DFT results

Formula, Space group, System, Theory, Result
Lu2CN2O2, P-3m1, -, DFT-r2SCAN, elastic modulus C13 98.01 GPa; elastic modulus C33 275.8 GPa; elastic modulus C44 10.77 GPa; Poisson's ratio νH in the Hill approximation 0.401
ReB3, R-3m, -, DFT-r2SCAN, volume per atom 9.1 Å³/atom
tetragonal Ti₃Fe₂Pd, No. 123, +3% (001) biaxial strain, DFT (LDA), mean density of states in a window of roughly ±0.2 eV centred on EF 0.916 states/eV per atom
tetragonal Ca₃NbAu₄, No. 123, -, DFT-HSE06, theoretical bandgap 0.00 eV